ωB97X-D3(BJ) predicts that the gas-phase insertion AlF3 + GeH2 → Al(GeH2F)F2 (remark: a species has a lower isomer) has an interatomic distance of the former Al–F bond in the product of 3.40 Å, a MBO of the broken Al–F bond in the product of 0.03, a r(Al–Ge) for the bond formed in the product of 2.45 Å, a Mayer bond order (MBO) of the newly formed Al–Ge bond in the product of 0.94, a r(Ge–F) for the bond formed in the product of 1.75 Å and a Mayer bond order (MBO) of the newly formed Ge–F bond in the product of 0.89.

ωB97X-D3(BJ) gives the encounter complex for gas-phase conversion of WHF$_{5}$ and AlH$_{3}$ into WH$_{2}$F$_{4}$ and AlH$_{2}$F by ligand exchange (spin-zero state) an Al–F distance (bond formed in the reaction) of 3.03 Å and an Al-F Mayer bond order (bond formed by the reaction) of 0.00.